Calculated properties

A neutral Cr-on-Ti antisite in Hf2TiCrN4 (I-4m2) (32-atom cell, from the pure elements) was studied in MACE-MPA-0 (machine-learned potential), where its formation energy equals 2.6 eV.

Within HSE06, a neutral V_P center in orthorhombic HfCoP (Pnma) (vs. pure elements, 24 atoms/cell) is found to have a formation energy of 4.7 eV.

Within WC, a neutral V_Au center in tetragonal CaAuZn₂Ge (I4mm) (vs. pure elements, 25 atoms/cell) (remark: doubtful: it includes the strain energy of another functional's geometry) is found to have a formation energy of 1.8 eV.

A neutral Hᵢ center in tetragonal BaPdRhGe₂ (I4̄m2) (vs. pure elements, 25 atoms/cell) was studied in r2SCAN, where its formation energy equals 0.5 eV.